We ran hybrid DFT (HSE06) on monoclinic ordered Cs<sub>2</sub>Mg<sub>0.5</sub>Cd<sub>0.5</sub>Pb [C2/m, no. 12] and found that its theoretical smallest direct gap is 0.536 eV.
When cubic Y<sub>3</sub>Tl [Pm-3m, no. 221] is calculated with PET-OMat-S (machine-learned potential), the bulk modulus is 46 GPa.
We ran DFT (r2SCAN) on K2NiF4-type Ca2GeO4 [I4/mmm] (+1.5% biaxial strain in the (100) plane) and found that its hole mass (harmonic mean over directions) is 1.315 m_e, its median energy of the optical transitions is 9.641 eV, its energy relative to the unstrained cell is 4.852 meV/atom and its mean in-plane stress, positive in tension is 4.745 GPa.
When cubic Sc<sub>2</sub>RuPd [Fm-3m, no. 225] (at the lattice parameters of Sc<sub>2</sub>RuNi) is calculated with hybrid DFT (HSE06), the theoretical band gap is 0.00 eV.